Compound	Space group	System	Method	Remark	Result
zinc-blende GaAs	F-43m	B on Ga's site next to Sn on Ga's site, charge +1, Cs symmetry, local vibrational mode: the 3rd highest of 3	r2SCAN	-	proportion of the vibrational mode's kinetic energy localised on the boron of the defect 0.94; normalized kinetic energy distribution (KED) weight in the mode for a neighboring As atom 2.18 Å away from the defect's B 0.03; angular deviation from ⟨111⟩ of the motion of the boron atom in the defect 15 °
vitreous Hf2Si2O5N2	-	reaction Hf-N + H2 → Hf-H + H-N of one molecule with one Hf-N bond, at a single Hf–N bond (length 2.05 Å) picked for a low-lying product, the Hf attacked having 3 N and 3 O bonded and the N leaving having 1 Si and 2 Hf, angled 116° and 130° to the bond	r2SCAN+rVV10	not checked against measurements; a learned potential made the glass; the search is unsure in glasses with a metal	energy of the unreacted molecule adjacent to the bond vs. the isolated molecule and guest-free glass 0.36 eV
gaseous RhCp(NCMe)	-	name: (acetonitrile)(cyclopentadienyl)rhodium	ωB97M-V//ωB97X-D3(BJ)	not checked against measurements; the ion may have a lower form	adiabatic electron affinity 1.17 eV
clean m-ZrO2(-111)	-	C atom (bonded to 2 H and 2 C) of intact adsorbed EtCOOH, surface coverage 0.75 nm⁻²	HSE06 ΔSCF on r2SCAN+rVV10 geometries	not checked against measurements; at best metastable, as a reacted form is lower; a bond of the surface opens	core-level C 1s binding-energy shift (relative to C bonded to 2 H and 2 C in gaseous EtCOOH) -1.53 eV
polar orthorhombic (Pca21) HfO2 with Ba on 3.12% of the cation sites and Mo on 3.12% of the cation sites	-	stress-free, one quasi-random Hf30BaMoO64 cell	HSE06	-	one third of the trace of the static dielectric tensor at fixed strain 25.9; low-frequency dielectric constant along [100], the long axis, at constant strain 20.4; b-axis static k value at fixed strain 28.0; static dielectric constant parallel to the polarization axis c at constant strain 29.2
one adsorbed bismuth atom at a step with a triangular microfacet (B type) on the (111) surface of rhodium	-	-	transition-state theory on RPBE with PBEsol's prefactor	the same calculation in r2SCAN+rVV10 missed its lab check on barriers; only a scale, as the barrier is under 3 kT	terrace site-to-site jump frequency per path at 400 °C 6.8e+10 s⁻¹
CaF2 (111)	-	ligand transfer F* + Hhfac → hfac* + HF, which hands hfac to a top Ca atom (originally bonded to 7 F), 1.52 nm² surface cell	HSE06-D3(BJ)//r2SCAN+rVV10	r2SCAN+rVV10 missed its lab check on barriers; a lower path may exist; no saddle was found	reaction barrier with respect to the adsorbed reactant 0.91 eV
gas-phase dissociation AlMe(NMe2)2 → AlMe(NMe2) + NMe2	-	-	CCSD(T)//ωB97X-D3(BJ)	not checked against measurements	bond dissociation energy D_0 3.98 eV
the reaction CH3OH* → CH2OH* + H* on Ru(0001) precovered with 2.9 CH2CHCH2 per nm²	-	1.02 nm² cell	rev-vdW-DF2	this method missed its lab check on clean surfaces' barriers; any barrier to entering the layer is left out	transition-state energy relative to the gas-phase reactant 0.24 eV
reaction Si2H6* → 2 SiH3* on Ni-terminated δ-Ni2Si(100) (axes b < a < c) precovered with 5.7 CO per nm²	-	surface cell area 1.05 nm²	harmonic transition-state theory on rev-vdW-DF2	this method missed its lab check on clean surfaces' barriers; an adsorbate has partly split; it may split as it lands; the layer rearranges into a higher form than its reference, and a lower one may exist	base-10 logarithm of the forward reaction rate constant in s⁻¹ at 200 °C 9.6; base-10 logarithm of the forward reaction rate constant in s⁻¹ at 300 °C 10.1; base-10 logarithm of the forward reaction rate constant in s⁻¹ at 400 °C 10.5
HfZrO4	Pc	vacancy of Hf, net spin 1 μB at charge -1 and 0 μB at charge -2	HSE06	such energies were too low in their lab check	vertical emission energy for radiative capture of an electron by the defect in charge state -1 2.13 eV; vertical absorption energy for exciting an electron from the defect at charge -2 to the conduction band 5.21 eV
amorphous-phase Ga2O3	-	O atom (bonded to 3 Ga at 1.87 to 1.92 Å) (the lower in coupling of 2 such), melt-quench model no. 8, without defects	LAK on r2SCAN geometries	such values missed their lab check; a learned potential made the glass	C_Q(¹⁷O) 3.75 MHz
β-Si3N4(0001) with surface densities of 6.0 nm⁻² for NH2 and 6.0 nm⁻² for NH	-	band of the rock of NH2 bonded to Si (5 modes per cell) at the reacting site before the step N-H* + Hf(NMe2)4 → N-Hf(NMe2)3* + HNMe2, cell area 1.5 nm²	PBEsol	not checked against measurements	I_IR per cell (E ⊥ surface) 3.8 km/mol
Si–Si bond scission in SiF3-Si(SiH3)(GeH3)2 (SiGe cluster model) by aqueous F⁻	-	3 additional explicit water molecules, 1 M etchant, associative mechanism	PBE0-D3(BJ)/SMD//B3LYP-D4	this method missed its lab check	overall free-energy barrier ΔG‡ (25 °C, largest climb from the reactants or any earlier minimum) 49.4 kJ/mol; common logarithm of the transition-state theory (TST) rate per bond per second in 1 molar etchant at 25 °C 4.1
amorphous oxide of In and Ga in the atomic ratio 1:5	-	O atom (bonded to 3 Ga; 2.93 Å from the defect) at an O vacancy holding one H (charge -1; as H on metal; the missing O was bonded to 1 In and 2 Ga; nearest metals Ga at 1.6 Å, Ga at 2.0 Å, In at 2.2 Å, Ga at 3.3 Å and Ga at 3.3 Å)	LAK on r2SCAN geometries	such values missed their lab check; a learned potential made the glass; metals trap two of the electrons, and in HSE06 such forms are almost never as stable as charge +1	C_Q(¹⁷O) 5.28 MHz
hydroxylated hexagonal La2O3(0001) at a coverage of 10.0 OH per nm²	-	band of the O-H stretch of OH bonded to three La (one mode per cell) at the reacting site after the step O-H* + HfCl4 → O-HfCl3* + HCl, cell area 1.2 nm²	PBEsol	one of several forms of this termination; the product may have lower forms	average bond length for the stretching mode 0.974 angstrom